First-principles data

| formula | space group | system | method | result | experiment |
|---|---|---|---|---|---|
| Pd$_{2}$AgAl | P4/mmm | - | DFT-HSE06 | lowest optical phonon at the zone centre (negative if imaginary) 101.3 cm⁻¹ | - |
| fergusonite LaNbO$_{4}$ | - | +1.6% axial strain along [001] at fixed cross-section | DFT-r2SCAN | lowest optical phonon at the zone centre (negative if imaginary) 93.88 cm⁻¹; mean electronic relative permittivity 4.370; long-wavelength refractive index (mean over directions) 2.091 | unstrained LaNbO4 (C2/c): refractive index 2.105 (at 589 nm, middle principal value) |
| Mg2Pb4S3Se3 | Cm | - | DFT-r2SCAN | lowest optical phonon at the zone centre (negative if imaginary) 38.54 cm⁻¹ | - |
| In$_{3}$AlAs$_{4}$ | P3m1 | (0001)-plane biaxial strain: -0.75% | PET-OMAD-S (machine-learned potential) | lowest optical phonon at the zone centre (negative if imaginary) 34.88 cm⁻¹ | - |